First-principles data

compound; case; method; remark; indium-115 quadrupolar coupling C_Q [MHz]; EFG asymmetry parameter η
a-InGaZnO₄ (low density, 5.53 g/cc); "In atom (bonded to 6 O; 2.84 Å from the defect) at interstitial H (charge -1; as a hydroxyl; nearest metals Zn at 2.4 Å, Zn at 2.6 Å, In at 2.8 Å, Zn at 3.2 Å and In at 3.3 Å)"; DFT (r2SCAN); "such values missed their lab check, which had only other elements; a learned potential made the glass; metals trap two of the electrons, and in HSE06 such forms are almost never as stable as charge +1; the sign means little, as η is near 1"; 162; 0.93